Calculated properties

HSEsol gives a rhombohedral LaCrAs2(11-20) slab [R-3m, #166] (8.0 Å thin film) a density of states N(E) averaged over approximately EF ± 0.2 eV of 0.193 states/eV per atom, a spin polarization P close to the Fermi level of 59.22 % and a maximum local spin moment of 3.544 Bohr magnetons.

BEEF-vdW gives O substituting for B in AlB2-type YB2 [P6/mmm] (1 in 16) a density of states N(E) averaged over approximately EF ± 0.4 eV of 0.279 states/eV per atom.

vdW-DF-cx gives a neutral oxygen-site vacancy (site 3 of 3) in monoclinic Li5NbO5 [C2/c, #15] (relative to the pure elements, supercell of 44 atoms) (remark: doubtful: it includes the strain energy of another functional's geometry) a formation enthalpy of 6.53 eV.

DFT-LDA predicts that monoclinic VSe2 [C2/m, #12] (remark: doubtful: it includes the strain energy of another functional's geometry) has a formation energy from the elements of -0.73 eV atom⁻¹.